Computed values

compound	symmetry	case	functional	remark	mean Fermi velocity [10⁵ m/s]
Zr2AgAl	P4/mmm, #123	uniaxial strain ∥ [110]: +1%	DFT-LDA	-	3.480
Ba2SiGe	Amm2	-	PBEsol+D3(BJ)	doubtful	2.930